Calculated properties

Calculations on CuYSe$_{2}$ in C2/m, no. 12 with DFT (r2SCAN) yield a conduction-band effective mass of 0.91 mₑ.
Calculations on GaHg$_{2}$CuS$_{4}$ in Ama2, no. 40 with DFT (r2SCAN) yield a formation energy per atom of -0.4 eV atom⁻¹.
Calculations on C$_{10}$H$_{10}$Br$_{4}$ in P2$_{1}$/c, no. 14 with r2SCAN+D3(BJ) (remark: without LO-TO splitting) yield an ω$_{max}$(Γ) of 3193 1/cm.
Calculations on ferroelectric LiTaO3 in R3c with RS-DDH yield a calculated minimum vertical band gap of 5.551 eV. Measurements on it find a smallest direct gap of 4.9 eV (298 K).
Calculations on Bi$_{2}$Ge$_{2}$O$_{7}$ in C2/m, no. 12 with DFT (r2SCAN) yield an energy at which optical absorption first reaches 10 per micrometre of 3.994 eV, a reflectivity R(λ = 589 nm) of 13.88 %, a n(589 nm) of 2.187, a 589 nm extinction coefficient of 0.000, a n(193 nm) of 2.125 and a 193 nm extinction coefficient of 1.332.
Calculations on sodium bismuth sulfide in I4$_{1}$/amd, no. 141 with BLYP (remark: doubtful: it includes the strain energy of another functional's geometry) yield an energy relative to the R$\bar{3}$m phase of 30.31 meV atom⁻¹.
Calculations on a sheet of plutonium triiodide with hybrid DFT (HSE06) yield a largest local magnetic moment (spin contribution) of 5.022 μB.
With hybrid DFT (HSE06), we obtain for Ag$_{3}$Ni$_{4}$ in I4/mmm, no. 139 a calculated energy band gap of 0.0 eV.
With r2SCAN+rVV10, we obtain for Fe$_{2}$PbF$_{6}$ in P$\bar{3}$1m, no. 162 an electronic density of states near the Fermi level (within about 0.2 eV) of 0.890 states/eV per atom, a spin polarization near the Fermi level of -100 % and a largest local magnetic moment (spin contribution) of 3.718 μB.
With PBEsol0, we obtain for Sc3Ga2Al3N8 in Cmm2 a calculated minimum vertical band gap of 4.515 eV.
With MACE-MPA-0 (machine-learned potential), we obtain for CrTa$_{2}$Ba$_{3}$O$_{9}$ in P$\bar{3}$m1, no. 164 a polycrystalline shear modulus in the Voigt-Reuss-Hill approximation of 61.94 GPa, a Young's modulus (Voigt–Reuss–Hill average) of 139.6 GPa, an elastic modulus C$_{11}$ of 166.1 GPa, an elastic modulus C$_{12}$ of 24.90 GPa, an elastic modulus C$_{13}$ of 4.00 GPa and an elastic modulus C$_{33}$ of 164.8 GPa.
With rigid-ion Morse (force field), we obtain for SnCa$_{2}$GeO$_{6}$ in I4/m, no. 87 a frequency of the lowest Γ-point optical mode (negative values denote imaginary frequencies) of -107.9 1/cm.
With rev-vdW-DF2, we obtain for molybdenum trioxide-II an energy at which optical absorption first reaches 10 per micrometre of 2.921 eV, a reflectivity R(λ = 589 nm) of 23.38 %, a n(589 nm) of 2.873, a 589 nm extinction coefficient of 0.000, a n(193 nm) of 1.832 and a 193 nm extinction coefficient of 0.951. In experiments on MoO3 (Pnma), the refractive index is 2.3.
Calculations on InAgAu$_{2}$Co in P3m1, no. 156 with PBEsol+DMFT yield a largest persistent d-electron local moment in the paramagnet of 1.014 μB, a highest instantaneous on-site magnetic moment of the d electrons of 1.619 μB and a quasiparticle mass renormalisation of 2.568.
Calculations on YbFeIn2 in Cmcm with hybrid DFT (HSE06) (remark: doubtful: it includes the strain energy of another functional's geometry) yield a formation energy per atom of -0.1 eV atom⁻¹.
Calculations on Pd$_{2}$Ir$_{7}$ in P$\bar{3}$1m, no. 162 with DFT (r2SCAN) yield a calculated energy band gap of 0.0 eV.